Computed values

At the DFT (LDA) level, a CuInP2S6-type monolayer of CuGaP2Se6 in its polar form (the polar form is taken with its dipole pointing up, in an applied vertical field D/ε0, positive upward, atoms held fixed, steps are vacuum above minus below, without the applied field's own drop) (remark: not checked against measurements) shows a step in electrostatic potential at an applied E-field of -2 V nm⁻¹ of -770.0 mV, a step in electrostatic potential at an applied E-field of -1 V nm⁻¹ of -219.9 mV, a step in electrostatic potential at an applied E-field of -0.4 V nm⁻¹ of 110.4 mV, a step in electrostatic potential at an applied E-field of 0 V nm⁻¹ of 330.4 mV, a step in electrostatic potential at an applied E-field of 0.4 V nm⁻¹ of 550.4 mV and a step in electrostatic potential at an applied E-field of 1 V nm⁻¹ of 880.4 mV.